Crystal; Symmetry; Functional; Remark; Density of states within about 0.2 eV of the Fermi energy [states/eV per atom]
V3Zn4; P6/mmm; HSE06; -; 0.529
ordered PtSi0.75Ge0.25; R3m; HSE06; doubtful; 0.125